Simulation summary

1. Hf16Ni31HgAl16 (space group Cm): r²SCAN magnetic moment per atom 0.0 μ_B/atom
2. Mg4Se3Te (space group P3m1): r2SCAN+rVV10 bulk modulus B0 47 GPa
3. Al2Ca2Cd15O32Si6 (space group P-1): r²SCAN V/N 13 A^3/atom
4. Sc2SbS (space group Pnma), (111) surface: r²SCAN vacuum work function 2.9 eV
5. KO2Sc (space group R-3m): GGA-PBEsol magnetic moment per atom 0.0 μ_B/atom
6. TlBaCaY(C2O4)4·8H2O (space group C2): r2SCAN+rVV10 formation energy -1.5 eV atom⁻¹
7. AlFO4Sr3 (space group P4/nmm), (001) slab: r2SCAN+rVV10 electron affinity at the semilocal level 0.05 eV, IE (semilocal DFT) 3.49 eV
8. Cd3Al2Si3P8 (space group Pc): HSE06 theoretical smallest direct band-gap energy Eg,dir 2.33 eV, theoretical Eg^SOC 2.28 eV
9. Ni6O8Ti (space group Cmcm): HSE06 magnetic moment per atom 0.0 μ_B/atom
10. CaInNaO4Sr (space group P2/m): r²SCAN magnetic moment per atom 0.0 μ_B/atom
11. I2O6Sr (space group Pa-3): r²SCAN theoretical smallest direct band-gap energy Eg,dir 4.44 eV
12. AsRbTe2Y2 (space group P-3m1): HSE06 theoretical electronic band gap 0.6 eV
13. KC3H3O4N2·H2O (space group Pnnm): r²SCAN bulk modulus B0 23 GPa
14. Fe2O6Sr3 (space group Cc): r2SCAN+U bulk modulus B0 96 GPa
15. CaMgNi4 (space group F-43m): r²SCAN bulk modulus B0 117 GPa
16. Bi6C6CsGa3Hf12 (space group P-62m): r2SCAN+rVV10 Wulff-averaged surface energy 0.63 J/m², largest {hkl} Wulff area fraction 69 %, flatness of the crystal's equilibrium form 4.08, elongation of the Wulff shape 1, sphericity of the Wulff shape 0.65, E_f of a 5 nm nanoparticle -0.598 eV atom⁻¹